Simulation summary

Formula	Case	Theory	Remark	Result
an O vacancy with added 2 F near the interface of amorphous La2O3 on amorphous SiO2	1.8 Å into the amorphous La2O3 from interface 1	HSE06	one site in one model; a metastable level; includes a wider rearrangement of the stack; this method missed its lab check	E_t − E_v (+1/0), a-La2O3 1.19 eV
V_O near the a-La2O3/a-HfO2 interface	a-HfO2 side, 4.3 Å from interface 1, site with 3 Hf nearest neighbors	r²SCAN	one site in one model; a nearby site is lower; a lower state of another sort isn't counted; includes a wider rearrangement of the stack; a lower structure may be missing; the same calculation in HSE06 missed its lab check	E_t − E_v (+2/+1), a-La2O3 1.77 eV